[HSE06 ΔSCF on r2SCAN+rVV10 geometries] hydroxylated monoclinic HfO2(-111) surface (2.3 terminal OH/nm², 2.3 bridging OH/nm²), surface Hf atom (bonded to 6 O, and to C of the adsorbate; 1.6 Å below the adsorbate-free surface's top heavy atom) beside intact adsorbed pyrrole, θ = 0.76 nm⁻² (remark: its lab check passed, but had no case like this; less sure for a transition metal in a compound): ΔBE(Hf 4f7/2) vs. the substrate peak = 0.20 eV